compound; space group; system; method; remark; result; experiment
ScNb2Al3; Cmmm; -; DFT (r2SCAN); -; average vacancy-set energy 1.72 eV; -
alpha-Zr; P63/mmc; (20-23) surface; DFT (r2SCAN); -; workfunction 3.56 eV; Zr (P63/mmc): work function 3.96 eV (photoelectric)
LiSr2Mg2AlN4; P1, #1; -; DFT (r2SCAN); -; computed bandgap 2.26 eV; -
Mg24Zn4CrV3O32; I4/mmm, #139; -; r²SCAN+U; -; bulk modulus B 171 GPa; -
Al2Te5; C2/m, #12; -; rev-vdW-DF2; -; volume 32.1 Å³/atom; -
(021) ZrTi2N surface; Cmmm, #65; -; DFT (r2SCAN); -; workfunction 3.39 eV; -
LaNi2Zn3; P6/mmm; (10-10) surface; RPBE; -; RPBE E_ads(N2, molecular) -0.29 eV; -
Cs4TlPb2BiF12; R-3, #148; -; r²SCAN with spin-orbit coupling; -; Eg (r2SCAN+SOC) 3.03 eV; -
Ba6VMo5O24; P-1; -; r²SCAN+U; the magnetic order is undecided; "highest magnetic moment on any atom 0.58 Bohr magnetons; spontaneous magnetization 0.02 T; energy gain of the FM state over the most stable alternative spin configuration 0.0 meV per magnetic atom"; -
KZr2Ir2Pt2AlAs2; R3m, #160; -; DFT (r2SCAN); -; volume 20.5 Å³/atom; -
Ag2Co2O7; Fd-3m, #227; -; DFT (r2SCAN); -; magnetization M 0.27 Bohr magnetons per atom; -
LiZr2Sn3SbO13; P2_1, #4; -; hybrid DFT (HSE06); -; magnetization M 0.00 Bohr magnetons per atom; -
SrNd2Ga2O7; Cc; (010) surface; DFT (r2SCAN); 4f levels left out; VBM depth below vacuum 5.93 eV; -
Sc2Zr2GeSi2Se; Cmcm, #63; -; DFT (r2SCAN); -; "elongation of the Wulff shape 1.01; flatness of the Wulff construction 3.48; percentage of total facet area from the dominant form in the equilibrium morphology 61 %; ΔEf (5 nm particle) -1.027 eV per atom"; -
AlAsO4; Cmmm, #65; -; r²SCAN+rVV10; -; computed direct band gap 2.35 eV; -
Ba2NiF6; I4/mmm, #139; -; r²SCAN+U+rVV10; -; "highest magnetic moment on any atom 1.71 Bohr magnetons; spontaneous magnetization 0.00 T; energy gain of the FM state over the most stable alternative spin configuration -51 meV per magnetic atom"; ordered moment 1.9 μB (tetragonal, for Ni, 4.2 K)